DFT results

When rhombohedral InNbO$_{3}$ (indium niobium oxide) (space group R3m) is calculated with r2SCAN meta-GGA, the mean atomic volume is 14 Å^3/atom.